First-principles data

hybrid DFT (HSE06) predicts that N on O's site near the interface of SiO2 on the polar faces of Al0.25Ga0.75N (2.2 Å into the amorphous SiO2 from interface 1, the metal face, (0001), of Al0.25Ga0.75N against SiO2, at a site bonded to 2 Si) (remark: one site in one model; this method missed its lab check) has an isotropic Ga-69 hyperfine coupling constant of the atom with the largest spin density, charge state -2 of 4083.1 MHz.